Simulation summary

amorphous HfO<sub>2</sub> surface bearing 6.7 OH groups per nm², reaction O-H* + HfCp(NMe2)3 → O-Hf(C5H5)(NMe2)2* + HNMe2 (HfCp(NMe2)3 = (cyclopentadienyl)tris(dimethylamido)hafnium) at a full inhibitor layer of bis(dimethylamino)dimethylsilane (bound by SiMe2(NMe2)2 + H* → SiC4H12N* + C2H7N; 1.7 per nm²), 1.19 nm² surface unit cell, gas-phase pressure of 10 Pa; transition-state theory on r2SCAN+rVV10 (remark: not checked against measurements; a product has no bond to the surface, and might desorb; a surface atom is drawn up, over an unknown barrier; one patch of a glass that a learned potential made; with estimated vibrations); common logarithm of the net per-site reaction rate in s⁻¹ at 150 °C, competition from other reactions ignored -20.4; common logarithm of the net per-site reaction rate in s⁻¹ at 250 °C, competition from other reactions ignored -17.8; common logarithm of the net per-site reaction rate in s⁻¹ at 350 °C, competition from other reactions ignored -16.1
amorphous TiO<sub>2</sub> surface bearing 4.1 OH groups per nm², reaction O-[C3H9Si]* + Ru(EtCp)2 → O-Ru(EtCp)* + [C3H9Si]EtCp (Ru(EtCp)2 = bis(ethylcyclopentadienyl)ruthenium) at a full inhibitor layer of (dimethylamino)trimethylsilane (bound by SiMe3(NMe2) + H* → SiC3H9* + C2H7N; 3.4 per nm²), 1.46 nm² surface unit cell, gas-phase pressure of 10 Pa; transition-state theory on optB88-vdW//r2SCAN+rVV10 (remark: not checked against measurements; a higher saddle may lie on the way; one patch of a glass that a learned potential made; with estimated vibrations); common logarithm of the net per-site reaction rate in s⁻¹ at 150 °C, competition from other reactions ignored -38.2; common logarithm of the net per-site reaction rate in s⁻¹ at 250 °C, competition from other reactions ignored -31.2; common logarithm of the net per-site reaction rate in s⁻¹ at 350 °C, competition from other reactions ignored -26.5
amorphous SiO2 with 4.1 OH per nm², reaction APTES → C9H22NO3Si* + H* (by N-H scission, opening one of the surface's Si-O bonds; APTES = (3-aminopropyl)triethoxysilane), 1.45 nm² cell, gas at 10 Pa; transition-state theory on HSE06-D3(BJ)//r2SCAN+rVV10 (remark: r2SCAN+rVV10 missed its lab check on sticking probabilities; a lower path may exist; one patch of a glass that a learned potential made; the product can fall back, so it assumes a further step that takes 1 s; the slab has a lower form; with estimated vibrations); common logarithm of the net per-site reaction rate in s⁻¹ at 150 °C, competition from other reactions ignored -4.7; common logarithm of the net per-site reaction rate in s⁻¹ at 250 °C, competition from other reactions ignored -4.8; common logarithm of the net per-site reaction rate in s⁻¹ at 350 °C, competition from other reactions ignored -6.8; common logarithm of the net per-site reaction rate in s⁻¹ at 450 °C, competition from other reactions ignored -8.3
hydroxylated ZrO<sub>2</sub>(-111) in the monoclinic phase, with 4.5 bridging OH/nm², reaction O-H* + Ru(tmm)(CO)3 → O-Ru(CO)3(tmm·H)* (Ru(tmm)(CO)3 = tricarbonyl(trimethylenemethane)ruthenium) at a full inhibitor layer of aniline (bound by aniline + OH* → C6H6N* + H2O; 2.3 per nm²), less one molecule per cell,, 1.33 nm² surface unit cell, gas-phase pressure of 10 Pa; transition-state theory on HSE06-D3(BJ)//r2SCAN+rVV10 (remark: not checked against measurements; other bonds change too; the product can fall back, so it assumes a further step that takes 1 s; with estimated vibrations); common logarithm of the net per-site reaction rate in s⁻¹ at 150 °C, competition from other reactions ignored -11.6; common logarithm of the net per-site reaction rate in s⁻¹ at 250 °C, competition from other reactions ignored -11.7; common logarithm of the net per-site reaction rate in s⁻¹ at 350 °C, competition from other reactions ignored -12.0
β-Si3N4(0001) with 6.0 OH and 6.0 NH per nm², reaction Ru(tmm)(CO)3 → Ru(tmm)(CO)2* + CO (Ru(tmm)(CO)3 = tricarbonyl(trimethylenemethane)ruthenium) at a full inhibitor layer of bis(dimethylamino)dimethylsilane (bound by SiMe2(NMe2)2 + H* → SiC4H12N* + C2H7N; 2.0 per nm²), 1.50 nm² cell, gas at 10 Pa; transition-state theory on r2SCAN+rVV10 (remark: not checked against measurements; from a constrained structure, not a true saddle; the final products' energy is unknown; the slab has a lower form; with estimated vibrations); common logarithm of the net per-site reaction rate in s⁻¹ at 150 °C, competition from other reactions ignored -38.8; common logarithm of the net per-site reaction rate in s⁻¹ at 250 °C, competition from other reactions ignored -31.4; common logarithm of the net per-site reaction rate in s⁻¹ at 350 °C, competition from other reactions ignored -26.4
Ta (110), bare, reaction aniline → NHPh* + H* (by N-H scission), 1.23 nm² surface unit cell, gas-phase pressure of 10 Pa; transition-state theory on optB88-vdW//r2SCAN+rVV10 (remark: r2SCAN+rVV10 missed its lab check on sticking probabilities; with estimated vibrations); common logarithm of the net per-site reaction rate in s⁻¹ at 150 °C, competition from other reactions ignored 4.4; common logarithm of the net per-site reaction rate in s⁻¹ at 250 °C, competition from other reactions ignored 4.4; common logarithm of the net per-site reaction rate in s⁻¹ at 350 °C, competition from other reactions ignored 4.3; common logarithm of the net per-site reaction rate in s⁻¹ at 450 °C, competition from other reactions ignored 4.3
Ru (0001), bare, reaction [CH2O3S]H* + RuO4 → [CH2O3S]ORuO2(OH)* at a full inhibitor layer of methanesulfonic acid (bound by MeSO3H → CH3SO3* + ½ H2; 5.7 per nm²), 1.57 nm² surface unit cell, gas-phase pressure of 10 Pa; transition-state theory on r2SCAN+rVV10 (remark: not checked against measurements; each molecule is taken to wait as the bound ion; the adsorbed precursor is ionized, so this holds only at about one per cell; with estimated vibrations); common logarithm of the net per-site reaction rate in s⁻¹ at 150 °C, competition from other reactions ignored -4.0; common logarithm of the net per-site reaction rate in s⁻¹ at 250 °C, competition from other reactions ignored -1.1; common logarithm of the net per-site reaction rate in s⁻¹ at 350 °C, competition from other reactions ignored 0.8
amorphous InGaZnO<sub>4</sub> surface bearing 6.9 OH groups per nm², reaction O-[C3H9Si]* + HfCl4 → O-HfCl3* + [C3H9Si]Cl at a full inhibitor layer of (dimethylamino)trimethylsilane (bound by SiMe3(NMe2) + H* → SiC3H9* + C2H7N; 3.4 per nm²), 1.16 nm² surface unit cell, gas-phase pressure of 10 Pa; transition-state theory on rev-vdW-DF2//r2SCAN+rVV10 (remark: not checked against measurements; one patch of a glass that a learned potential made; the slab has a lower form; with estimated vibrations); common logarithm of the net per-site reaction rate in s⁻¹ at 150 °C, competition from other reactions ignored -22.3; common logarithm of the net per-site reaction rate in s⁻¹ at 250 °C, competition from other reactions ignored -18.4; common logarithm of the net per-site reaction rate in s⁻¹ at 350 °C, competition from other reactions ignored -15.8
Mo (110), bare, reaction MoCl5 → MoCl4* + Cl* at a full inhibitor layer of butylamine (bound by BuNH2 → C4H10N* + ½ H2; 5.9 per nm²), less one molecule per cell,, 1.54 nm² surface unit cell, gas-phase pressure of 10 Pa; transition-state theory on r2SCAN+rVV10 (remark: not checked against measurements; from a constrained structure, not a true saddle; other bonds change too; the adsorbed precursor is ionized, so this holds only at about one per cell; the rate leaves out the wait in a deeper state, so may be far too fast; the top may be a constrained point on the way into the layer; with estimated vibrations); common logarithm of the net per-site reaction rate in s⁻¹ at 250 °C, competition from other reactions ignored 4.1; common logarithm of the net per-site reaction rate in s⁻¹ at 400 °C, competition from other reactions ignored 4.1; common logarithm of the net per-site reaction rate in s⁻¹ at 550 °C, competition from other reactions ignored 4.0
amorphous WO<sub>3</sub> surface bearing 4.1 OH groups per square nanometer, a model of the native oxide on W metal, reaction Ru(tmm)(CO)3 → Ru(tmm)(CO)2* + CO (Ru(tmm)(CO)3 = tricarbonyl(trimethylenemethane)ruthenium) at a full inhibitor layer of butylphosphonic acid (bound by BuPO3H2 + OH* → PC4H10O3* + H2O; 1.4 per nm²), less one molecule per cell,, 1.46 nm² surface unit cell, gas-phase pressure of 10 Pa; transition-state theory on HSE06-D3(BJ)//r2SCAN+rVV10 (remark: not checked against measurements; an unconfirmed saddle; one patch of a glass that a learned potential made; with estimated vibrations); common logarithm of the net per-site reaction rate in s⁻¹ at 150 °C, competition from other reactions ignored -11.0; common logarithm of the net per-site reaction rate in s⁻¹ at 250 °C, competition from other reactions ignored -9.1; common logarithm of the net per-site reaction rate in s⁻¹ at 350 °C, competition from other reactions ignored -7.7
Si(100) (2×1) reconstructed surface with every dimer atom capped by one H, reaction Si-H* + BuPO3H2 → Si-O2P(OH)Bu* + H2 (BuPO3H2 = butylphosphonic acid), 1.18 nm² surface unit cell, gas-phase pressure of 10 Pa; transition-state theory on rev-vdW-DF2//r2SCAN+rVV10 (remark: this method missed its lab check on sticking probabilities); common logarithm of the net per-site reaction rate in s⁻¹ at 150 °C, competition from other reactions ignored -4.1; common logarithm of the net per-site reaction rate in s⁻¹ at 250 °C, competition from other reactions ignored -3.8; common logarithm of the net per-site reaction rate in s⁻¹ at 350 °C, competition from other reactions ignored -3.7; common logarithm of the net per-site reaction rate in s⁻¹ at 450 °C, competition from other reactions ignored -3.5
bare W(110), reaction Ru(EtCp)2 → C14H17Ru* + H* (by C-H scission; Ru(EtCp)2 = bis(ethylcyclopentadienyl)ruthenium) at a full inhibitor layer of pyridine (bound by pyridine → C5H4N* + ½ H2; 4.7 per nm²), less one molecule per cell,, 1.48 nm² cell, gas at 10 Pa; transition-state theory on r2SCAN+rVV10 (remark: not checked against measurements; assumes that the H is carried off; the inhibitors move aside, over an unknown barrier; with estimated vibrations); common logarithm of the net per-site reaction rate in s⁻¹ at 150 °C, competition from other reactions ignored 0.2; common logarithm of the net per-site reaction rate in s⁻¹ at 250 °C, competition from other reactions ignored 0.1; common logarithm of the net per-site reaction rate in s⁻¹ at 350 °C, competition from other reactions ignored -0.1
amorphous Ta<sub>2</sub>O<sub>5</sub> surface bearing 4.7 OH groups per nm², reaction O-[C5H13O2Si]* + Hf(NMe2)4 → O-Hf(NMe2)3* + [C5H13O2Si]NMe2 (Hf(NMe2)4 = tetrakis(dimethylamido)hafnium) at a full inhibitor layer of trimethoxy(propyl)silane (bound by Si(nPr)(OMe)3 + H* → SiC5H13O2* + CH4O; 1.6 per nm²), less one molecule per cell,, 1.27 nm² surface unit cell, gas-phase pressure of 10 Pa; transition-state theory on ωB97M-V//r2SCAN+rVV10 (remark: not checked against measurements; from a constrained structure, not a true saddle; one patch of a glass that a learned potential made; other bonds change too; the slab has a lower form; with estimated vibrations); common logarithm of the net per-site reaction rate in s⁻¹ at 150 °C, competition from other reactions ignored -12.5; common logarithm of the net per-site reaction rate in s⁻¹ at 250 °C, competition from other reactions ignored -11.4; common logarithm of the net per-site reaction rate in s⁻¹ at 350 °C, competition from other reactions ignored -10.6
amorphous Al<sub>2</sub>O<sub>3</sub> surface bearing 7.2 OH groups per nm², reaction O-[C4H12NSi]* + Mo(NtBu)2(NMe2)2 → O-Mo(NtBu)2(NMe2)* + [C4H12NSi]NMe2 (Mo(NtBu)2(NMe2)2 = bis(tert-butylimido)bis(dimethylamido)molybdenum) at a full inhibitor layer of bis(dimethylamino)dimethylsilane (bound by SiMe2(NMe2)2 + H* → SiC4H12N* + C2H7N; 1.8 per nm²), 1.11 nm² surface unit cell, gas-phase pressure of 10 Pa; transition-state theory on rev-vdW-DF2//r2SCAN+rVV10 (remark: not checked against measurements; a higher saddle may lie on the way; an unconfirmed saddle; crowded by its periodic images; one patch of a glass that a learned potential made; the separated products may be too high; the slab has a lower form; with estimated vibrations); common logarithm of the net per-site reaction rate in s⁻¹ at 150 °C, competition from other reactions ignored -41.7; common logarithm of the net per-site reaction rate in s⁻¹ at 250 °C, competition from other reactions ignored -35.0; common logarithm of the net per-site reaction rate in s⁻¹ at 350 °C, competition from other reactions ignored -30.4
Pt (111), bare, reaction HfCl4 → HfCl3* + Cl* at a full inhibitor layer of acetic acid (bound by AcOH → C2H3O2* + ½ H2; 7.2 per nm²), less one molecule per cell,, 1.67 nm² surface unit cell, gas-phase pressure of 10 Pa; transition-state theory on optB88-vdW//r2SCAN+rVV10 (remark: not checked against measurements; an inhibitor lifts off the surface, over an unknown barrier; includes a rearrangement of the surface; the inhibitors move aside, over an unknown barrier; the product can fall back, so it assumes a further step that takes 1 s; with estimated vibrations); common logarithm of the net per-site reaction rate in s⁻¹ at 150 °C, competition from other reactions ignored 4.1; common logarithm of the net per-site reaction rate in s⁻¹ at 250 °C, competition from other reactions ignored 1.6; common logarithm of the net per-site reaction rate in s⁻¹ at 350 °C, competition from other reactions ignored -0.6
model native oxide of Cu: Cu<sub>2</sub>O(100), bridging OH coverage 5.6 per nm², reaction O-H* + Si(nPr)(OMe)3 → O-Si(nPr)(OMe)2* + MeOH (Si(nPr)(OMe)3 = trimethoxy(propyl)silane), 1.43 nm² surface unit cell, gas-phase pressure of 10 Pa; transition-state theory on optB88-vdW//r2SCAN+rVV10 (remark: r2SCAN+rVV10 missed its lab check on sticking probabilities); common logarithm of the net per-site reaction rate in s⁻¹ at 150 °C, competition from other reactions ignored -4.0; common logarithm of the net per-site reaction rate in s⁻¹ at 250 °C, competition from other reactions ignored -4.2; common logarithm of the net per-site reaction rate in s⁻¹ at 350 °C, competition from other reactions ignored -4.3; common logarithm of the net per-site reaction rate in s⁻¹ at 450 °C, competition from other reactions ignored -4.3
disordered RuO<sub>2</sub> adlayer on Ru(0001) with surface OH coverage of 3.8 per nm² (model of native RuOx on Ru), reaction HfCl4 → HfCl3* + Cl* at a full inhibitor layer of aniline (bound by aniline + OH* → C6H6N* + H2O; 3.8 per nm²), 1.57 nm² surface unit cell, gas-phase pressure of 10 Pa; transition-state theory on optB88-vdW//r2SCAN+rVV10 (remark: not checked against measurements; from a constrained structure, not a true saddle; its electronic state is in doubt; one patch of a glass that a learned potential made; other bonds change too; the product can fall back, so it assumes a further step that takes 1 s; the top may be a constrained point on the way into the layer; with estimated vibrations); common logarithm of the net per-site reaction rate in s⁻¹ at 150 °C, competition from other reactions ignored -12.1; common logarithm of the net per-site reaction rate in s⁻¹ at 250 °C, competition from other reactions ignored -10.1; common logarithm of the net per-site reaction rate in s⁻¹ at 350 °C, competition from other reactions ignored -10.1
TiN(111) ending in a complete oxygen layer at the would-be nitrogen sites, with every third O atom bonded to H, reaction O-H* + hexyne → O-(hexyne·H)* (hexyne = 3-hexyne), 0.93 nm² surface unit cell, gas-phase pressure of 10 Pa; transition-state theory on r2SCAN+rVV10 (remark: this method missed its lab check on sticking probabilities; a higher saddle may lie on the way; its electronic state is in doubt; the product can fall back, so it assumes a further step that takes 1 s); common logarithm of the net per-site reaction rate in s⁻¹ at 150 °C, competition from other reactions ignored -0.8; common logarithm of the net per-site reaction rate in s⁻¹ at 250 °C, competition from other reactions ignored -2.2; common logarithm of the net per-site reaction rate in s⁻¹ at 350 °C, competition from other reactions ignored -4.2; common logarithm of the net per-site reaction rate in s⁻¹ at 450 °C, competition from other reactions ignored -5.6
model of the native oxide film on cobalt, wurtzite CoO(0001) with bridging OH at a surface density of 5.7 nm⁻², reaction Ru(tmm)(CO)3 → C7H5O3Ru* + H* (by C-H scission, and then H2O leaves to the gas; Ru(tmm)(CO)3 = tricarbonyl(trimethylenemethane)ruthenium) at a full inhibitor layer of acetylacetone (enol) (bound by Hacac + OH* → C5H7O2* + H2O; 2.8 per nm²), 1.40 nm² surface unit cell, gas-phase pressure of 10 Pa; transition-state theory on r2SCAN+rVV10 (remark: not checked against measurements; with estimated vibrations); common logarithm of the net per-site reaction rate in s⁻¹ at 150 °C, competition from other reactions ignored -26.3; common logarithm of the net per-site reaction rate in s⁻¹ at 250 °C, competition from other reactions ignored -20.7; common logarithm of the net per-site reaction rate in s⁻¹ at 350 °C, competition from other reactions ignored -16.9